At the DD-PBE0 on HSE06 geometries level, Mo on In's site next to interstitial O in bixbyite In2O3 (Ia-3) (charge 0, spin 1/2, on the In site with 6 O at a mean 2.19 Å, about C1 symmetry, nucleus: In with 6 O at 2.12 to 2.22 Å, 3.32 Å from the atom with the most spin) (remark: the isotropic part lacks core polarization) shows an isotropic ¹¹⁵In hyperfine coupling a of 119 MHz and an axial ¹¹⁵In hyperfine coupling b (A∥ = a + 2b) of 1.76 MHz.